Relaxed structures from a DFT study of the aqueous cleavage of the Si-O bond of Si(OH)2F-OSiH3 (a cluster model of SiO2) by H3PO4; 2 further explicit waters

They can include metastable forms and fragments. Learned potentials proposed many of the starting structures.

The reactants' complex (1 F, 12 H, 9 O, 1 P and 2 Si atoms, singlet), relaxed in B3LYP-D4 in a continuum of water:
25
pbc="F F F"
O -1.386 -0.225 -1.534
Si -2.187 0.231 -0.191
O -2.167 -0.9 0.963
F -3.734 0.374 -0.596
O -1.66 1.672 0.296
Si -0.939 2.663 1.402
O 1.654 0.462 0.58
P 1.557 -1.037 1.039
O 2.775 -1.228 2.029
O 0.308 -1.374 1.767
O 1.852 -1.936 -0.203
O 0.959 1.049 -1.892
O -0.153 -2.691 -1.577
H -0.565 0.281 -1.771
H -1.263 -1.144 1.308
H -0.519 1.879 2.585
H -1.922 3.695 1.805
H 0.23 3.308 0.766
H 1.425 0.675 -0.376
H 3.645 -0.948 1.694
H -0.684 -3.356 -1.111
H 1.538 0.694 -2.586
H 0.915 2.007 -2.05
H -0.713 -1.88 -1.607
H 1.033 -2.269 -0.741

The products' complex (1 F, 12 H, 9 O, 1 P and 2 Si atoms, singlet), relaxed in B3LYP-D4 in a continuum of water:
25
pbc="F F F"
O 0.334 1.995 -0.235
Si -1.113 1.925 0.451
O -1.051 2.201 2.042
F -2.082 3.068 -0.112
O 1.079 -1.275 1.003
Si 2.333 -0.302 1.506
O -1.876 0.527 0.067
P -2.36 -0.892 0.579
O -1.402 -1.269 1.763
O -2.08 -1.843 -0.635
O -3.774 -0.918 0.988
O 0.813 0.81 -2.584
O 0.373 -1.653 -1.533
H 0.516 1.576 -1.119
H -0.375 1.779 2.594
H 3.002 0.305 0.333
H 3.304 -1.118 2.273
H 1.774 0.745 2.393
H 0.216 1.097 -3.294
H -0.414 -1.296 1.536
H -1.149 -1.799 -1.03
H 0.734 -2.373 -2.073
H 1.71 0.97 -2.922
H 0.942 -1.45 0.031
H 0.544 -0.809 -2.022

An intermediate (1 F, 12 H, 9 O, 1 P and 2 Si atoms, singlet), relaxed in B3LYP-D4 in a continuum of water:
25
pbc="F F F"
O -1.924 1.691 -0.313
Si -1.335 0.677 0.881
O 0.009 1.113 1.79
F -2.396 1.312 2.041
O -1.96 -0.841 1.023
Si -1.667 -2.333 0.389
O 1.988 -1.104 -1.24
P 1.296 0.22 -0.85
O 1.393 1.077 -2.131
O 2.1 0.882 0.323
O -0.141 0.033 -0.396
O 2.622 -2.753 0.593
O -0.488 2.728 -2.346
H -2.649 2.262 -0.014
H -0.175 1.585 2.616
H -2.672 -3.247 0.981
H -1.817 -2.34 -1.085
H -0.313 -2.813 0.752
H 2.236 -1.756 -0.478
H 0.647 1.806 -2.246
H 1.462 1.092 1.079
H 1.834 -2.976 1.116
H 3.246 -2.365 1.229
H -0.222 3.631 -2.109
H -1.073 2.417 -1.605

An intermediate (1 F, 12 H, 9 O, 1 P and 2 Si atoms, singlet), relaxed in B3LYP-D4 in a continuum of water:
25
pbc="F F F"
O -2.231 1.277 -0.892
Si -0.654 0.83 -0.705
O 0.563 1.783 -0.093
F -0.216 1.21 -2.273
O -1.196 0.421 1.077
Si -2.725 0.639 1.775
O 0.324 -3.023 -1.855
P 0.912 -1.795 -1.055
O 1.961 -1.157 -2.02
O 1.455 -2.269 0.243
O -0.274 -0.799 -0.879
O 0.476 -0.935 2.354
O 3.002 1.035 -1.184
H -2.475 1.623 -1.763
H -0.492 -0.129 1.638
H -3.733 -0.193 1.089
H -2.549 0.176 3.169
H -3.084 2.07 1.753
H -0.075 -2.816 -2.719
H 2.436 -0.306 -1.689
H 1.173 -0.377 2.734
H 0.598 1.88 0.87
H 0.917 -1.474 1.642
H 3.662 0.892 -0.487
H 2.224 1.437 -0.73
